First-principles data

InGaZnO4 in a low-density amorphous state at 5.53 g/cm³, O atom (bonded to 1 In, 1 Ga and 1 Zn; 3.26 Å from the defect) at an O vacancy (charge +2; the missing O was bonded to 2 In and 2 Ga; nearest metals In at 2.3 Å, Ga at 2.5 Å, In at 2.6 Å, Ga at 3.0 Å and Ga at 3.3 Å) by LAK on r2SCAN geometries (remark: such values missed their lab check; a learned potential made the glass) => quadrupole coupling C_Q of ¹⁷O 4.95 MHz